Calculated properties

Q: What does rev-vdW-DF2 give for the band of the wag of NH2 bonded to Hf and Si (mixed with the twist of NH2 bonded to Hf and Si; the highest in wavenumber of 3 such; one mode per cell) at the reacting site before the step N-HfCl3* + NH3 → N-HfCl2(NH2)* + HCl (earlier: HfCl4 binds at N-H and loses Cl as HCl) on β-phase Si₃N₄ (0001) surface with areal densities of 6.0 NH₂/nm² and 6.0 NH/nm² (computational cell 1.5 nm² in area) (remark: not checked against measurements)?
A: The IR intensity per cell with the field normal to the surface is 35 km/mol.

Task: estimate the GGA-PBEsol result for the band of the bend of OH bonded to two Al (the highest in wavenumber of 3 such; 4 modes per cell) at the reacting site after the step O-H* + MoF6 → O-MoF5* + HF on hydroxylated alpha-Al₂O₃ (0001) carrying 15.3 × 10¹⁴ bridging OH/cm² (computational cell 1.4 nm² in area) (remark: not checked against measurements; the product may have lower forms).
Answer: IR intensity per cell with the field normal to the surface 34 km/mol